r²SCAN run on Ga2O8SbTa [Cmmm] finished: Ga rms displacement from equilibrium along a, ⟨u_a²⟩^(1/2), at 298 K = 0.062 angstrom, rms displacement u_rms of Ga along [010] at T = 298 K = 0.069 angstrom, rms vibrational amplitude of gallium in the c direction at 298 K = 0.055 angstrom, Ta rms displacement from equilibrium along a, ⟨u_a²⟩^(1/2), at 298 K = 0.051 angstrom, rms displacement u_rms of Ta along [010] at T = 298 K = 0.089 angstrom, rms vibrational amplitude of tantalum in the c direction at 298 K = 0.050 angstrom
r2SCAN+rVV10 run on orthorhombic P2Si [Pbam] finished: Si rms displacement from equilibrium along a, ⟨u_a²⟩^(1/2), at 298 K = 0.099 angstrom, rms displacement u_rms of Si along [010] at T = 298 K = 0.112 angstrom, rms vibrational amplitude of silicon in the c direction at 298 K = 0.081 angstrom, P rms displacement from equilibrium along a, ⟨u_a²⟩^(1/2), at 298 K = 0.104 angstrom, rms displacement u_rms of P along [010] at T = 298 K = 0.111 angstrom, rms vibrational amplitude of phosphorus in the c direction at 298 K = 0.087 angstrom